B3LYP-D4/C-PCM with no outer waters gives WF₇(OH)²⁻ (aq) (snub disphenoid, spin singlet) a d(O–H) of the most positively charged hydrogen of 0.972 Å, a zero-point vibrational energy (ZPVE) of 77.2 kJ/mol and a coordination number of the W center of 8. PBEsol (partly with r2SCAN force constants) + T-matrix and Boltzmann transport gives the point defect N_C in cubic diamond (C) (defects of charge +1, ignoring scattering from mobile carriers) (remark: the same calculation in r2SCAN missed its lab check on dopants that give free carriers) a κ_L at 300 K with 1 × 10¹⁷ defects/cm³ of 2310 W/mK, a lattice thermal conductivity at 300 K for a defect concentration of 1 × 10¹⁸ cm⁻³ of 2310 W/mK, a lattice thermal conductivity κ_l (300 K, 1e19 defects/cm³) of 2240 W/mK, a lattice thermal conductivity at 300 K for a defect concentration of 1 × 10²⁰ cm⁻³ of 1880 W/mK and a phonon heat conductivity for 1 × 10²¹ defects per cubic centimeter at 300 K of 1210 W/mK. RPBE gives CoSi₂ (Fm3̄m) (fluorite-type structure, in uniaxial strain normal to (100), lateral lattice held) a true tensile stress at 1.2% strain of 2.61 GPa, a true tensile stress at 3% strain of 6.09 GPa, a true tensile stress at 6% strain of 11.0 GPa, a true tensile stress at 9% strain of 14.9 GPa, a true tensile stress at 12% strain of 18.0 GPa and a true tensile stress at 15% strain of 20.5 GPa. DD-PBE0 on HSE06 geometries predicts that the point defect Sb_Si in beta-Si₃N₄ (P6₃/m) (charge 0, spin 1/2, about Cs symmetry, nucleus: Si with 4 N at 1.71 to 1.74 Å, 5.89 Å from the atom with the most spin, mean of 2 alike) (remark: this charge is never the stable one; the isotropic part lacks core polarization) has a ²⁹Si isotropic hyperfine coupling constant of -7.40 MHz and a ²⁹Si anisotropic HFCC A_aniso (A∥ = A_iso + 2A_aniso) of -0.50 MHz. transition-state theory on rev-vdW-DF2//r2SCAN+rVV10 predicts that the reaction RuO4 → RuO3* + O* at a full inhibitor layer of N,N-dimethylaniline (bound by PhNMe2 → C8H10N* + ½ H2; 2.2 per nm²) on bare (100) face of TiN (at a gas pressure of 10 Pa, in a 1.78 nm² simulation cell) (remark: not checked against measurements; an unconfirmed saddle; its electronic state is in doubt; with estimated vibrations) has a log10 of the backward rate constant (s⁻¹) at 250 °C of 9.0 and a lg of the reactive collision probability at the surface at 250 °C of 0.0. r2SCAN+rVV10 gives the reaction BCl* → B* + Cl* (decomposition of an adsorbed fragment; the group's Cl moves to a surface Si atom that is bonded to its site) bridging neighbouring atoms of two dimers in one row (Si and Si) on otherwise clean Si(001)-2×1 (2.36 nm² cell) (remark: not checked against measurements; a state with two lone dangling bonds may have a lower, spin-polarized form; the surface rearranged as it relaxed) a reaction energy ΔE of 0.17 eV. r²SCAN predicts that an In atom (bonded to 5 O; 3.19 Å from the defect) at interstitial H (charge +1; as a hydroxyl; nearest metals Zn at 2.2 Å, In at 2.6 Å, In at 2.7 Å, In at 2.8 Å and In at 2.9 Å) in amorphous phase of In-Ga-Zn-O with 10:1:1 cation stoichiometry (remark: not checked against measurements; a learned potential made the glass; without the cell's charged background, about 0.2 eV higher per unit of positive charge; with the core hole its sign may differ) has an In 1s binding energy shift without final-state effects, relative to the In average in the defect-free film of 0.05 eV and a ΔE_B(In 1s, initial state) with respect to the same site in the defect-free cell of -0.01 eV. r2SCAN-D4//PBE0-D3(BJ) predicts that the gas-phase reaction AsH2(NMe2) → AsH3 + MeN=CH2 (remark: not checked against measurements) has a ΔH^‡(298 K), single step of 313.3 kJ/mol.